Calculated properties

* diffusion of the pair of substitutional Al and a vacancy on Ti sites along the Σ5 (210)[001] symmetric tilt grain boundary in rock-salt TiN: RPBE (remark: not checked against measurements) segregation energy from the same defect in bulk TiN (negative if bound) -0.58 eV